Relaxed structures from a DFT study of CH3 adsorbed on Si-terminated MnP-type RhSi(011) (axes b < a < c) precovered with 4.4 CH2CHCH2 per nm²

They can include metastable forms and reference structures, such as a clean host or a free molecule. Learned potentials proposed many of the starting structures, and made any amorphous part.

A slab (C21H35Rh48Si48), relaxed in rev-vdW-DF2 with the first 48 atoms held:
152
Lattice="13.2151 0 0 -5.5688 11.9845 0 0 0 25" pbc="T T F"
Si 12.645 1.027 6
Si 5.431 1.414 6
Si 7.949 4.023 6
Si 0.735 4.41 6
Si 3.253 7.019 6
Si 9.255 7.406 6
Si -1.443 10.016 6
Si 4.559 10.403 6
Rh 10.353 0.718 6.726
Rh 1.421 2.201 6.726
Rh 5.657 3.714 6.726
Rh 9.94 5.197 6.726
Rh 0.961 6.71 6.726
Rh 5.244 8.194 6.726
Rh -3.735 9.707 6.726
Rh 0.548 11.19 6.726
Rh 3.475 0.243 6.992
Rh 7.711 1.756 6.992
Rh -1.221 3.239 6.992
Rh 3.015 4.752 6.992
Rh 7.298 6.235 6.992
Rh -1.681 7.748 6.992
Rh 2.602 9.231 6.992
Rh 6.838 10.744 6.992
Si 3.701 2.543 7.718
Si 9.702 2.93 7.718
Si -0.995 5.539 7.718
Si 5.006 5.926 7.718
Si 7.524 8.535 7.718
Si 0.31 8.922 7.718
Si 2.828 11.531 7.718
Si -4.386 11.918 7.718
Si 0.161 2.173 8.795
Si 6.162 2.559 8.795
Si 8.68 5.169 8.795
Si 1.466 5.556 8.795
Si 3.984 8.165 8.795
Si -3.23 8.552 8.795
Si -0.712 11.161 8.795
Si 5.289 11.548 8.795
Rh 6.848 0.35 9.521
Rh 11.084 1.863 9.521
Rh 2.152 3.346 9.521
Rh 6.388 4.859 9.521
Rh -2.544 6.343 9.521
Rh 1.692 7.856 9.521
Rh 5.975 9.339 9.521
Rh -3.004 10.852 9.521
Rh 4.246 1.411 9.743
Rh 3.743 5.938 9.703
Rh 8.042 7.375 9.747
Rh -0.954 8.923 9.715
Rh 3.366 10.382 9.707
Rh 7.564 11.928 9.71
Rh 8.454 2.954 9.755
Rh -0.437 4.423 9.76
Si 4.402 3.735 10.442
Si 9.108 0.727 10.463
Si 1.917 1.089 10.494
Si 10.487 4.072 10.487
Si -0.253 6.714 10.52
Si 5.76 7.07 10.502
Si 8.234 9.717 10.458
Si 1.08 10.061 10.458
Si 9.48 6.384 11.638
Si 5.658 0.369 11.716
Si 11.638 0.817 11.702
Si 0.918 3.399 11.724
Si 6.912 3.758 11.675
Si 2.241 6.798 11.697
Si 4.787 9.393 11.694
Si -2.465 9.77 11.714
Rh 3.296 0.133 12.155
Rh 7.7 1.529 12.21
Rh -1.421 3.166 12.222
Rh 2.997 4.543 12.15
Rh -1.69 7.55 12.19
Rh 2.44 9.149 12.178
Rh 6.854 10.582 12.18
Rh 4.967 2.52 12.404
Rh 7.184 6.095 12.376
Rh 4.52 7.114 12.447
Rh 8.797 8.566 12.387
Rh -0.206 10.11 12.396
Rh 4.119 11.562 12.381
Rh 0.678 1.131 12.495
Rh 9.121 4.087 12.476
Rh 0.307 5.569 12.607
Si 2.712 2.26 13.223
Si 5.156 4.901 13.215
Si -2.004 5.319 13.223
Si 0.501 8.001 13.239
Si 9.914 1.867 13.283
Si 6.5 8.373 13.253
Si -4.173 10.886 13.281
Si 1.848 11.257 13.291
C 8.036 6.055 14.42
C 8.979 4.95 14.518
H 2.403 5.426 14.61
H 8.513 7.024 14.622
C 4.834 2.787 14.671
C 1.355 5.124 14.684
H 5.58 1.99 14.765
H 1.16 4.064 14.84
H 8.551 4.008 14.899
C 3.434 2.39 15.016
C 5.295 4.16 14.998
C 10.38 5.281 14.954
H 7.12 5.931 15.003
C 0.377 6.046 15.01
C 0.586 7.521 15.102
H 3.535 8.341 15.146
H -1.915 9.719 15.073
C 10.316 1.601 15.175
C 6.261 8.684 15.152
H 5.78 9.679 15.157
C -3.833 10.784 15.185
C 1.841 11.107 15.226
H 6.205 11.94 15.23
C 11.679 1.042 15.349
H 6.345 4.17 15.327
H -0.574 5.66 15.375
H -3.399 11.768 15.431
H 3.41 1.384 15.462
H 10.83 4.465 15.54
H -2.773 6.223 15.519
H 1.372 10.138 15.459
H 2.917 11.015 15.474
H 9.551 0.924 15.58
C -0.421 1.765 15.551
H 1.542 7.79 15.567
H -0.232 8.018 15.644
H 7.254 8.794 15.61
C -2.884 9.712 15.592
H 0.555 1.296 15.674
H 10.216 2.575 15.679
H -0.465 2.853 15.654
H 2.927 3.109 15.678
H 4.666 4.687 15.732
H -4.792 10.698 15.724
C 4.084 7.615 15.753
C 5.419 7.684 15.859
C 6.773 0.212 16.009
H 7.267 1.192 15.967
H 3.507 6.851 16.277
H 5.939 6.942 16.476
C -3.117 8.776 16.521
C 5.66 0.08 16.743
H -2.361 8.034 16.785
H -0.431 11.108 16.823
H -4.059 8.734 17.074
H 5.237 0.923 17.292

A slab (C21H35Rh48Si48), relaxed in rev-vdW-DF2 with the first 48 atoms held:
152
Lattice="13.2151 0 0 -5.5688 11.9845 0 0 0 25" pbc="T T F"
Si 12.645 1.027 6
Si 5.431 1.414 6
Si 7.949 4.023 6
Si 0.735 4.41 6
Si 3.253 7.019 6
Si 9.255 7.406 6
Si -1.443 10.016 6
Si 4.559 10.403 6
Rh 10.353 0.718 6.726
Rh 1.421 2.201 6.726
Rh 5.657 3.714 6.726
Rh 9.94 5.197 6.726
Rh 0.961 6.71 6.726
Rh 5.244 8.194 6.726
Rh -3.735 9.707 6.726
Rh 0.548 11.19 6.726
Rh 3.475 0.243 6.992
Rh 7.711 1.756 6.992
Rh -1.221 3.239 6.992
Rh 3.015 4.752 6.992
Rh 7.298 6.235 6.992
Rh -1.681 7.748 6.992
Rh 2.602 9.231 6.992
Rh 6.838 10.744 6.992
Si 3.701 2.543 7.718
Si 9.702 2.93 7.718
Si -0.995 5.539 7.718
Si 5.006 5.926 7.718
Si 7.524 8.535 7.718
Si 0.31 8.922 7.718
Si 2.828 11.531 7.718
Si -4.386 11.918 7.718
Si 0.161 2.173 8.795
Si 6.162 2.559 8.795
Si 8.68 5.169 8.795
Si 1.466 5.556 8.795
Si 3.984 8.165 8.795
Si -3.23 8.552 8.795
Si -0.712 11.161 8.795
Si 5.289 11.548 8.795
Rh 6.848 0.35 9.521
Rh 11.084 1.863 9.521
Rh 2.152 3.346 9.521
Rh 6.388 4.859 9.521
Rh -2.544 6.343 9.521
Rh 1.692 7.856 9.521
Rh 5.975 9.339 9.521
Rh -3.004 10.852 9.521
Rh 4.247 1.408 9.739
Rh -0.446 4.415 9.747
Rh 3.742 5.937 9.694
Rh -0.955 8.919 9.727
Rh 3.364 10.381 9.707
Rh 7.562 11.927 9.706
Rh 8.454 2.958 9.757
Rh 8.046 7.376 9.751
Si 4.409 3.73 10.437
Si 9.106 0.73 10.464
Si 1.929 1.088 10.475
Si 10.487 4.073 10.499
Si -0.26 6.704 10.549
Si 5.766 7.068 10.495
Si 8.237 9.716 10.46
Si 1.076 10.062 10.463
Si 9.492 6.395 11.648
Si 5.654 0.373 11.724
Si 11.623 0.832 11.709
Si 0.919 3.419 11.717
Si 6.907 3.77 11.685
Si 2.225 6.791 11.678
Si 4.775 9.399 11.683
Si -2.467 9.776 11.726
Rh 2.998 4.544 12.128
Rh 3.29 0.142 12.161
Rh 7.696 1.538 12.209
Rh -1.419 3.177 12.24
Rh -1.681 7.564 12.248
Rh 2.439 9.15 12.176
Rh 6.841 10.592 12.165
Rh 0.674 1.137 12.444
Rh 4.96 2.528 12.409
Rh 7.18 6.106 12.388
Rh 4.508 7.112 12.42
Rh 8.786 8.575 12.401
Rh -0.205 10.112 12.408
Rh 4.113 11.57 12.386
Rh 9.117 4.1 12.486
Rh 0.316 5.568 12.626
Si 2.687 2.294 13.219
Si 5.135 4.909 13.219
Si 9.907 1.885 13.303
Si -1.992 5.328 13.261
Si 0.533 8.006 13.274
Si 6.467 8.387 13.25
Si -4.191 10.906 13.274
Si 1.843 11.264 13.294
C 8.017 6.098 14.438
C 8.944 4.979 14.524
H 2.344 5.878 14.538
H 8.514 7.061 14.628
C 4.782 2.818 14.697
H 5.51 2.003 14.768
H 0.86 3.911 14.819
C 1.284 6.032 14.771
H 8.496 4.039 14.885
C 0.465 4.923 14.902
H 12.041 0.334 14.955
C 3.374 2.451 15.025
C 5.272 4.179 15.01
C 10.352 5.264 14.972
H 7.103 5.999 15.033
H 3.926 8.57 15.049
C 0.865 7.433 15.084
C 6.117 8.719 15.128
C 10.253 1.589 15.193
H 6.115 9.822 15.191
H -1.83 10.148 15.168
C -3.925 10.819 15.189
C 1.794 11.135 15.228
H 6.326 4.175 15.325
H -0.479 5.021 15.435
H 9.595 0.753 15.48
C 11.673 1.234 15.466
H 3.319 1.459 15.502
H 10.766 4.407 15.525
H 1.235 10.217 15.471
H 2.854 10.946 15.494
H -3.704 11.861 15.483
H 2.856 3.203 15.64
H -2.771 6.181 15.575
H 1.647 8.011 15.596
C 4.805 8.173 15.576
C -2.815 9.915 15.594
H 4.659 4.735 15.734
H -0.071 7.466 15.664
H -4.873 10.527 15.668
H 9.943 2.47 15.779
H 6.947 8.351 15.752
H 7.358 1.255 15.885
C 6.823 0.303 15.995
C -0.697 1.916 16.249
H 0.335 1.589 16.393
C -2.938 8.854 16.402
C 4.628 7.258 16.537
H -2.078 8.232 16.658
C 5.747 0.254 16.791
H -1.009 2.816 16.787
H 3.632 6.9 16.809
H -3.896 8.584 16.856
H -0.383 11.312 16.939
H 5.472 6.846 17.098
H 5.393 1.138 17.326

A slab (C21H35Rh48Si48), relaxed in rev-vdW-DF2 with the first 48 atoms held:
152
Lattice="13.2151 0 0 -5.5688 11.9845 0 0 0 25" pbc="T T F"
Si 12.645 1.027 6
Si 5.431 1.414 6
Si 7.949 4.023 6
Si 0.735 4.41 6
Si 3.253 7.019 6
Si 9.255 7.406 6
Si -1.443 10.016 6
Si 4.559 10.403 6
Rh 10.353 0.718 6.726
Rh 1.421 2.201 6.726
Rh 5.657 3.714 6.726
Rh 9.94 5.197 6.726
Rh 0.961 6.71 6.726
Rh 5.244 8.194 6.726
Rh -3.735 9.707 6.726
Rh 0.548 11.19 6.726
Rh 3.475 0.243 6.992
Rh 7.711 1.756 6.992
Rh -1.221 3.239 6.992
Rh 3.015 4.752 6.992
Rh 7.298 6.235 6.992
Rh -1.681 7.748 6.992
Rh 2.602 9.231 6.992
Rh 6.838 10.744 6.992
Si 3.701 2.543 7.718
Si 9.702 2.93 7.718
Si -0.995 5.539 7.718
Si 5.006 5.926 7.718
Si 7.524 8.535 7.718
Si 0.31 8.922 7.718
Si 2.828 11.531 7.718
Si -4.386 11.918 7.718
Si 0.161 2.173 8.795
Si 6.162 2.559 8.795
Si 8.68 5.169 8.795
Si 1.466 5.556 8.795
Si 3.984 8.165 8.795
Si -3.23 8.552 8.795
Si -0.712 11.161 8.795
Si 5.289 11.548 8.795
Rh 6.848 0.35 9.521
Rh 11.084 1.863 9.521
Rh 2.152 3.346 9.521
Rh 6.388 4.859 9.521
Rh -2.544 6.343 9.521
Rh 1.692 7.856 9.521
Rh 5.975 9.339 9.521
Rh -3.004 10.852 9.521
Rh 4.242 1.406 9.742
Rh -0.446 4.415 9.742
Rh 3.742 5.937 9.696
Rh 8.047 7.377 9.748
Rh -0.953 8.918 9.729
Rh 3.366 10.383 9.707
Rh 7.565 11.93 9.714
Rh 8.455 2.959 9.755
Si 4.407 3.728 10.434
Si 9.108 0.73 10.457
Si 1.909 1.093 10.517
Si 10.487 4.078 10.49
Si 5.766 7.069 10.492
Si 8.234 9.719 10.465
Si 1.077 10.061 10.461
Si -0.257 6.7 10.553
Si 9.498 6.396 11.645
Si 5.651 0.371 11.72
Si 11.647 0.83 11.697
Si 0.922 3.404 11.721
Si 6.908 3.771 11.683
Si 2.23 6.789 11.675
Si 4.791 9.401 11.685
Si -2.457 9.773 11.706
Rh 3.001 4.541 12.131
Rh 3.293 0.143 12.172
Rh 7.695 1.537 12.2
Rh -1.419 3.188 12.23
Rh 2.449 9.152 12.17
Rh 6.859 10.589 12.189
Rh -1.672 7.564 12.251
Rh 4.966 2.528 12.406
Rh 7.181 6.107 12.383
Rh 4.512 7.113 12.419
Rh 8.795 8.569 12.395
Rh -0.198 10.111 12.409
Rh 4.125 11.573 12.378
Rh 0.674 1.13 12.541
Rh 9.118 4.106 12.479
Rh 0.324 5.568 12.636
Si 2.708 2.303 13.232
Si 5.138 4.911 13.216
Si 6.476 8.38 13.249
Si 9.892 1.886 13.253
Si -1.991 5.335 13.263
Si 0.545 8.009 13.267
Si -4.139 10.872 13.297
Si 1.853 11.263 13.285
C 8.007 6.105 14.431
C 8.937 4.989 14.516
H 2.374 5.901 14.529
H 8.503 7.067 14.623
C 4.801 2.819 14.701
H 5.533 2.008 14.768
H 0.91 3.944 14.84
C 1.317 6.057 14.771
H 8.494 4.049 14.881
C 0.499 4.951 14.916
C 3.396 2.448 15.04
C 5.284 4.184 15.007
C 10.341 5.289 14.972
H 7.094 6.005 15.029
H -1.686 9.898 15.024
C 10.374 1.633 15.131
C 0.901 7.459 15.078
H 3.946 8.553 15.061
C 6.135 8.715 15.13
H -1.119 2.984 15.235
H 6.125 9.819 15.182
C -3.745 10.67 15.187
C 1.864 11.154 15.22
C -0.408 1.017 15.317
C 11.816 1.93 15.252
H 6.339 4.185 15.319
H 10.133 0.603 15.428
H 7.016 11.936 15.365
H 0.629 1.325 15.453
H 3.347 1.453 15.51
H -0.439 5.06 15.46
H -2.795 6.23 15.539
C -2.65 9.721 15.523
H 1.333 10.229 15.492
H 2.936 10.998 15.452
H -3.461 11.683 15.52
H 10.737 4.463 15.58
H 1.69 8.044 15.57
C 4.829 8.165 15.588
H 9.759 2.326 15.732
H 2.885 3.196 15.666
H 4.672 4.738 15.733
H -0.024 7.495 15.674
H -4.667 10.39 15.722
H 6.971 8.358 15.752
H 7.427 1.275 15.867
C 6.892 0.323 15.983
C -2.76 8.707 16.391
C 4.659 7.255 16.556
H -1.912 8.063 16.629
C 5.814 0.276 16.777
H 3.667 6.894 16.833
H -3.696 8.504 16.919
H -0.314 11.333 16.925
H 5.507 6.851 17.116
H 5.457 1.16 17.308

A slab (C21H35Rh48Si48), relaxed in rev-vdW-DF2 with the first 48 atoms held:
152
Lattice="13.2151 0 0 -5.5688 11.9845 0 0 0 25" pbc="T T F"
Si 12.645 1.027 6
Si 5.431 1.414 6
Si 7.949 4.023 6
Si 0.735 4.41 6
Si 3.253 7.019 6
Si 9.255 7.406 6
Si -1.443 10.016 6
Si 4.559 10.403 6
Rh 10.353 0.718 6.726
Rh 1.421 2.201 6.726
Rh 5.657 3.714 6.726
Rh 9.94 5.197 6.726
Rh 0.961 6.71 6.726
Rh 5.244 8.194 6.726
Rh -3.735 9.707 6.726
Rh 0.548 11.19 6.726
Rh 3.475 0.243 6.992
Rh 7.711 1.756 6.992
Rh -1.221 3.239 6.992
Rh 3.015 4.752 6.992
Rh 7.298 6.235 6.992
Rh -1.681 7.748 6.992
Rh 2.602 9.231 6.992
Rh 6.838 10.744 6.992
Si 3.701 2.543 7.718
Si 9.702 2.93 7.718
Si -0.995 5.539 7.718
Si 5.006 5.926 7.718
Si 7.524 8.535 7.718
Si 0.31 8.922 7.718
Si 2.828 11.531 7.718
Si -4.386 11.918 7.718
Si 0.161 2.173 8.795
Si 6.162 2.559 8.795
Si 8.68 5.169 8.795
Si 1.466 5.556 8.795
Si 3.984 8.165 8.795
Si -3.23 8.552 8.795
Si -0.712 11.161 8.795
Si 5.289 11.548 8.795
Rh 6.848 0.35 9.521
Rh 11.084 1.863 9.521
Rh 2.152 3.346 9.521
Rh 6.388 4.859 9.521
Rh -2.544 6.343 9.521
Rh 1.692 7.856 9.521
Rh 5.975 9.339 9.521
Rh -3.004 10.852 9.521
Rh 4.243 1.41 9.744
Rh 3.742 5.937 9.704
Rh 8.045 7.376 9.747
Rh -0.953 8.92 9.721
Rh 3.368 10.386 9.707
Rh 7.566 11.929 9.713
Rh 8.454 2.956 9.755
Rh -0.438 4.421 9.752
Si 4.401 3.732 10.443
Si 9.108 0.729 10.463
Si 1.907 1.091 10.517
Si 10.486 4.077 10.481
Si -0.256 6.709 10.529
Si 5.766 7.07 10.494
Si 8.234 9.718 10.464
Si 1.078 10.063 10.458
Si 9.486 6.391 11.639
Si 5.657 0.366 11.717
Si 11.654 0.822 11.694
Si 0.922 3.387 11.722
Si 6.909 3.765 11.678
Si 2.24 6.792 11.694
Si 4.798 9.402 11.69
Si -2.455 9.764 11.704
Rh 3.299 0.13 12.16
Rh 7.699 1.532 12.209
Rh -1.42 3.179 12.215
Rh 2.997 4.539 12.155
Rh -1.678 7.552 12.215
Rh 2.456 9.155 12.165
Rh 6.865 10.586 12.192
Rh 4.971 2.521 12.403
Rh 7.182 6.1 12.383
Rh 4.517 7.112 12.426
Rh 8.797 8.564 12.392
Rh -0.195 10.105 12.408
Rh 4.132 11.573 12.384
Rh 9.119 4.096 12.472
Rh 0.68 1.12 12.553
Rh 0.307 5.565 12.61
Si 2.724 2.261 13.231
Si 5.152 4.906 13.214
Si -2.01 5.324 13.231
Si 0.538 7.997 13.241
Si 9.908 1.884 13.257
Si 6.485 8.379 13.253
Si -4.131 10.862 13.3
Si 1.858 11.257 13.287
C 8.018 6.08 14.427
C 8.953 4.966 14.515
H 8.513 7.044 14.615
C 4.842 2.79 14.681
C 1.275 5.021 14.726
H 2.354 5.181 14.657
H 5.603 2.008 14.769
H 0.941 3.994 14.877
H 8.517 4.028 14.893
C 3.45 2.37 15.025
C 5.279 4.172 15.001
C 10.357 5.286 14.96
H 7.109 5.98 15.03
C 0.439 6.078 15.026
H -1.658 9.924 15.005
C 10.436 1.661 15.129
C 0.862 7.505 15.077
H 3.972 8.601 15.101
C 6.163 8.708 15.137
C 11.879 1.967 15.224
H -1.056 3.024 15.179
H 6.176 9.811 15.2
C -3.731 10.647 15.188
C 1.905 11.138 15.221
C -0.343 1.055 15.308
H 6.323 4.202 15.345
H 1.934 7.62 15.296
H 10.208 0.634 15.448
H 0.695 1.366 15.436
H 3.437 1.351 15.447
H -0.573 5.86 15.37
H 2.984 11.001 15.429
H 7.079 11.976 15.394
H -2.795 6.237 15.511
C -2.615 9.717 15.506
H 1.398 10.201 15.502
H -3.468 11.662 15.533
H 10.78 4.478 15.576
C 4.852 8.177 15.602
H 9.829 2.359 15.731
H 2.934 3.069 15.701
H 4.636 4.702 15.719
H 6.998 8.328 15.749
H -4.646 10.341 15.72
H 0.272 8.102 15.786
H 7.463 1.254 15.877
C 6.932 0.3 15.994
C -2.696 8.686 16.357
C 4.677 7.246 16.548
H -1.834 8.053 16.575
C 5.859 0.248 16.794
H 3.681 6.9 16.834
H -3.624 8.454 16.888
H -0.267 11.303 16.943
H 5.524 6.807 17.083
H 5.502 1.13 17.328

A slab (C22H38Rh48Si48), relaxed in rev-vdW-DF2 with the first 48 atoms held:
156
Lattice="13.2151 0 0 -5.5688 11.9845 0 0 0 25" pbc="T T F"
Si 12.645 1.027 6
Si 5.431 1.414 6
Si 7.949 4.023 6
Si 0.735 4.41 6
Si 3.253 7.019 6
Si 9.255 7.406 6
Si -1.443 10.016 6
Si 4.559 10.403 6
Rh 10.353 0.718 6.726
Rh 1.421 2.201 6.726
Rh 5.657 3.714 6.726
Rh 9.94 5.197 6.726
Rh 0.961 6.71 6.726
Rh 5.244 8.194 6.726
Rh -3.735 9.707 6.726
Rh 0.548 11.19 6.726
Rh 3.475 0.243 6.992
Rh 7.711 1.756 6.992
Rh -1.221 3.239 6.992
Rh 3.015 4.752 6.992
Rh 7.298 6.235 6.992
Rh -1.681 7.748 6.992
Rh 2.602 9.231 6.992
Rh 6.838 10.744 6.992
Si 3.701 2.543 7.718
Si 9.702 2.93 7.718
Si -0.995 5.539 7.718
Si 5.006 5.926 7.718
Si 7.524 8.535 7.718
Si 0.31 8.922 7.718
Si 2.828 11.531 7.718
Si -4.386 11.918 7.718
Si 0.161 2.173 8.795
Si 6.162 2.559 8.795
Si 8.68 5.169 8.795
Si 1.466 5.556 8.795
Si 3.984 8.165 8.795
Si -3.23 8.552 8.795
Si -0.712 11.161 8.795
Si 5.289 11.548 8.795
Rh 6.848 0.35 9.521
Rh 11.084 1.863 9.521
Rh 2.152 3.346 9.521
Rh 6.388 4.859 9.521
Rh -2.544 6.343 9.521
Rh 1.692 7.856 9.521
Rh 5.975 9.339 9.521
Rh -3.004 10.852 9.521
Rh 4.24 1.394 9.708
Rh 8.431 2.94 9.701
Rh -0.46 4.384 9.704
Rh 8.079 7.413 9.748
Rh -0.954 8.93 9.707
Rh 3.349 10.371 9.743
Rh 7.562 11.916 9.724
Rh 3.757 5.956 9.75
Si -0.289 6.718 10.447
Si 9.104 0.733 10.456
Si 1.953 1.075 10.457
Si 4.412 3.724 10.464
Si 10.461 4.082 10.467
Si 5.796 7.069 10.488
Si 1.066 10.065 10.512
Si 8.26 9.703 10.551
Si 4.798 9.396 11.637
Si 5.647 0.407 11.707
Si 11.615 0.809 11.723
Si 0.952 3.399 11.723
Si 6.918 3.822 11.717
Si 9.463 6.415 11.737
Si 2.196 6.782 11.689
Si -2.46 9.792 11.692
Rh 3.311 0.17 12.183
Rh 7.706 1.596 12.171
Rh -1.4 3.161 12.174
Rh 2.998 4.554 12.189
Rh 7.105 6.17 12.228
Rh -1.685 7.558 12.166
Rh 6.832 10.568 12.246
Rh 0.662 1.133 12.384
Rh 4.973 2.587 12.396
Rh 9.185 4.126 12.4
Rh 0.266 5.567 12.373
Rh 2.491 9.114 12.365
Rh 4.094 11.579 12.384
Rh 4.417 7.096 12.456
Rh -0.178 10.1 12.459
Rh 8.824 8.574 12.622
Si 9.897 1.929 13.275
Si 2.685 2.3 13.273
Si 5.204 4.902 13.29
Si -2.001 5.287 13.276
Si 0.467 7.867 13.305
Si 6.522 8.318 13.255
Si -4.169 11.016 13.257
Si 1.771 11.383 13.272
C 3.345 9.103 14.399
C 4.234 7.955 14.49
H -2.428 8.822 14.562
H 3.889 10.045 14.562
H 3.757 7.029 14.849
C -3.472 9.057 14.779
H 9.174 6.978 14.891
C 8.849 8.013 14.932
H 12.24 0.896 15.039
C 5.639 8.208 14.954
H 2.454 9.05 15.029
H 6.978 1.859 15.136
H 7.617 4.082 15.055
C 0.707 7.315 15.14
C -3.804 10.487 15.067
C 10.262 1.847 15.177
C 2.474 2.312 15.19
C 5.476 4.604 15.187
C -2.146 5.378 15.176
H 0.304 6.286 15.164
H -0.612 9.807 15.246
C 1.75 11.667 15.18
H 5.074 3.588 15.344
H 1.787 7.16 15.322
H 10.65 2.849 15.416
H 2.827 11.729 15.421
H 1.828 1.463 15.469
H 10.082 5.026 15.509
H 6.051 7.326 15.466
H 7.917 8.196 15.46
H -2.968 11.047 15.508
C 11.27 0.817 15.55
C 6.65 0.935 15.628
H 3.49 2.08 15.56
H 2.543 4.485 15.555
H -1.38 4.714 15.608
C 6.894 4.661 15.647
H -1.982 6.395 15.561
H 5.736 9.1 15.595
H 9.319 1.713 15.733
H -4.704 10.588 15.695
H 1.348 10.794 15.712
C 1.964 3.58 15.776
H 4.844 5.291 15.777
C -0.514 9.268 16.198
C 0.104 8.086 16.273
C 5.519 11.815 16.438
C 0.864 3.686 16.532
C 5.721 1.009 16.589
C 7.332 5.344 16.711
H 6.317 11.106 16.669
H 0.25 2.813 16.775
H 5.315 1.969 16.915
H 0.553 4.644 16.951
H 8.382 5.336 17.007
H 4.581 11.696 16.986
H 5.362 0.119 17.111
H -0.941 9.747 17.081
H 6.65 5.926 17.337
H 0.174 7.604 17.258

A slab (C22H38Rh48Si48), relaxed in rev-vdW-DF2 with the first 48 atoms held:
156
Lattice="13.2151 0 0 -5.5688 11.9845 0 0 0 25" pbc="T T F"
Si 12.645 1.027 6
Si 5.431 1.414 6
Si 7.949 4.023 6
Si 0.735 4.41 6
Si 3.253 7.019 6
Si 9.255 7.406 6
Si -1.443 10.016 6
Si 4.559 10.403 6
Rh 10.353 0.718 6.726
Rh 1.421 2.201 6.726
Rh 5.657 3.714 6.726
Rh 9.94 5.197 6.726
Rh 0.961 6.71 6.726
Rh 5.244 8.194 6.726
Rh -3.735 9.707 6.726
Rh 0.548 11.19 6.726
Rh 3.475 0.243 6.992
Rh 7.711 1.756 6.992
Rh -1.221 3.239 6.992
Rh 3.015 4.752 6.992
Rh 7.298 6.235 6.992
Rh -1.681 7.748 6.992
Rh 2.602 9.231 6.992
Rh 6.838 10.744 6.992
Si 3.701 2.543 7.718
Si 9.702 2.93 7.718
Si -0.995 5.539 7.718
Si 5.006 5.926 7.718
Si 7.524 8.535 7.718
Si 0.31 8.922 7.718
Si 2.828 11.531 7.718
Si -4.386 11.918 7.718
Si 0.161 2.173 8.795
Si 6.162 2.559 8.795
Si 8.68 5.169 8.795
Si 1.466 5.556 8.795
Si 3.984 8.165 8.795
Si -3.23 8.552 8.795
Si -0.712 11.161 8.795
Si 5.289 11.548 8.795
Rh 6.848 0.35 9.521
Rh 11.084 1.863 9.521
Rh 2.152 3.346 9.521
Rh 6.388 4.859 9.521
Rh -2.544 6.343 9.521
Rh 1.692 7.856 9.521
Rh 5.975 9.339 9.521
Rh -3.004 10.852 9.521
Rh 4.241 1.396 9.708
Rh 8.43 2.938 9.702
Rh -0.46 4.388 9.705
Rh -0.956 8.926 9.715
Rh 3.349 10.371 9.74
Rh 7.562 11.921 9.714
Rh 3.758 5.955 9.752
Rh 8.089 7.421 9.766
Si 9.105 0.733 10.457
Si 1.952 1.079 10.454
Si 4.413 3.723 10.469
Si 10.461 4.079 10.465
Si -0.293 6.716 10.465
Si 5.798 7.065 10.485
Si 8.255 9.72 10.517
Si 1.07 10.065 10.503
Si 4.79 9.39 11.625
Si 5.651 0.412 11.708
Si 11.616 0.799 11.722
Si 0.953 3.404 11.718
Si 6.921 3.811 11.718
Si 9.459 6.389 11.741
Si 2.199 6.779 11.693
Si -2.45 9.796 11.703
Rh 3.315 0.174 12.177
Rh 7.708 1.588 12.178
Rh -1.393 3.146 12.162
Rh 3 4.555 12.193
Rh 7.105 6.154 12.221
Rh -1.697 7.556 12.19
Rh 6.829 10.559 12.211
Rh 0.666 1.131 12.383
Rh 4.973 2.586 12.402
Rh 9.19 4.107 12.404
Rh 0.268 5.573 12.396
Rh 2.496 9.105 12.36
Rh -0.175 10.1 12.443
Rh 4.093 11.571 12.381
Rh 4.423 7.088 12.458
Rh 8.81 8.565 12.575
Si 6.513 8.307 13.213
Si -4.169 11.007 13.227
Si 9.903 1.911 13.278
Si 2.68 2.307 13.272
Si 5.213 4.894 13.299
Si -1.99 5.235 13.279
Si 0.467 7.866 13.305
Si 1.77 11.374 13.27
C 3.431 9.121 14.359
C 4.292 7.949 14.488
H 4.007 10.053 14.475
C -3.572 8.03 14.72
H -2.484 8.087 14.665
H 9.199 7.048 14.881
H 3.789 7.053 14.888
C 5.701 8.208 14.948
H 12.326 1.077 15.044
H 7.646 4.055 15.039
H 2.562 9.125 15.019
C 8.915 9.159 15.034
C -3.79 10.549 15.063
C 10.251 1.789 15.18
C 2.479 2.351 15.187
C 5.513 4.6 15.194
C -2.098 5.246 15.179
C 0.576 7.577 15.214
H -2.703 10.618 15.22
C 1.722 11.599 15.189
H 6.956 1.792 15.262
H 5.117 3.584 15.369
H 0.276 6.539 15.424
H 7.881 9.027 15.355
C 11.362 0.861 15.526
H 1.828 1.516 15.493
H 3.497 2.112 15.548
H 10.517 2.815 15.477
H -1.357 4.517 15.543
H 2.57 4.534 15.487
H 10.118 4.93 15.513
H 6.141 7.341 15.462
H 1.638 7.636 15.507
H 2.793 11.654 15.457
C 6.941 4.665 15.623
H -1.875 6.222 15.625
H 5.785 9.109 15.577
H -0.335 9.563 15.61
C 6.598 0.84 15.672
H 9.322 1.523 15.71
H 1.315 10.706 15.683
C 1.997 3.638 15.757
H 4.893 5.293 15.79
H -4.322 11.19 15.78
C -0.251 8.543 16.01
C 5.704 11.793 16.35
C 5.609 0.851 16.574
C 0.929 3.77 16.553
C 7.409 5.389 16.647
H 6.57 11.163 16.561
H 0.322 2.907 16.845
H 5.177 1.786 16.935
H 8.465 5.383 16.921
H 4.773 11.539 16.864
H 0.638 4.741 16.956
H -0.348 11.911 17.012
C -0.915 8.255 17.135
H 6.746 5.999 17.267
H -0.885 7.258 17.582
H -1.513 9.009 17.65
